DFT results

[one-shot HSE06 on r²SCAN+rVV10 orbitals and geometries] a free-standing (001) film of 6 cation layers cut from polar orthorhombic (Pca21) ZrO2, polar axis c, 1×2 cell, with 2 × (OH⁻ added on the positive face and H⁺ added on the negative face), doped with 1 La for Zr and 1 interstitial H per 53 Å² cell, dopants in the outermost cation layer at the polarization's negative face (remark: not checked against measurements; sensitive to the arrangement of H; the k-mesh can miss a band edge): ionisation energy (polarization's positive face) = 7.49 eV, ionisation energy (polarization's negative face) = 6.20 eV, electron affinity (polarization's positive face) = 2.20 eV, electron affinity (polarization's negative face) = 0.91 eV, calculated band gap (counting any surface states) = 5.29 eV
[r²SCAN+rVV10] antipolar Pbca Hf₀.₅Zr₀.₅O₂ (201) slab in vacuum (8 cation layers), Miller indices referred to a 10.0 × 5.2 × 5.1 Å cell, alternating Hf and Zr planes, 3 H₂O adsorbed per 75 Å² cell on each surface (remark: the same calculation in HSE06 missed its lab check; sensitive to the arrangement of H; the k-mesh can miss a band edge): ionisation energy (from the bulk band edge, face with the higher vacuum level) = 7.30 eV, ionisation energy (from the bulk band edge, face with the lower vacuum level) = 6.95 eV
[r²SCAN+rVV10] free-standing brookite TiO₂(210) slab with 4 cation layers, Miller indices referred to a 9.2 × 5.4 × 5.1 Å cell, 7 H₂O adsorbed per 73 Å² surface cell on each side (remark: the same calculation in HSE06 missed its lab check; some molecules are loosely bound and turn easily; sensitive to the arrangement of H; the k-mesh can miss a band edge): ionisation energy (from the bulk band edge, mean of both faces) = 6.75 eV
[r²SCAN+rVV10] slab model of the orthorhombic Pbcn HfO₂ (100) surface (free-standing, 6 cation layers), -3% biaxially strained bare slab, indexed to a 4.9 × 5.7 × 5.2 Å cell (remark: not checked against measurements; it may have no barrier to the lower form; only metastable; the k-mesh can miss a band edge): ionisation energy (face with the higher vacuum level) = 7.18 eV, ionisation energy (face with the lower vacuum level) = 6.94 eV, electron affinity (face with the higher vacuum level) = 3.34 eV, electron affinity (face with the lower vacuum level) = 3.10 eV